Simulation summary

formula	symmetry	method	D(E) averaged from about 0.2 eV below to about 0.2 eV above EF [states/eV per atom]	polarization-averaged intraband plasma energy [eV]	bulk resistivity × MFP, directional mean [10⁻¹⁶ Ω m²]
Zr4Mo	C2/m	r2SCAN meta-GGA	1.029	3.843	12.90